Calculated properties

According to HSE06, YCu2Si [P63/mmc] (remark: without LO-TO splitting) has a highest Γ-point phonon frequency of 318 cm⁻¹. According to GGA-PBEsol, ZrPtNiZn [Imm2] has a N(E) within ~0.4 eV of E_F of 0.654 states/eV per atom and a maximum phonon frequency at Γ (simulation cell) of 216.2 cm⁻¹.